DFT results

Within HSE06 ΔSCF on r²SCAN+rVV10 geometries, a surface Zn atom (bonded to 3 O, and to N of the adsorbate; 1.6 Å below the adsorbate-free surface's top heavy atom) beside reacted SiH(NMe2)3 (split into C6H18N3Si (on O and Zn) and H (on Ga)) on bare amorphous InGaZnO4 (coverage 0.86 per nm²) (remark: its lab check passed, but had no case like this; one small patch, and a learned potential made the glass; other products may be lower) is found to have an E_B(Zn 2p3/2) − E_B(substrate Zn 2p3/2) of 0.09 eV.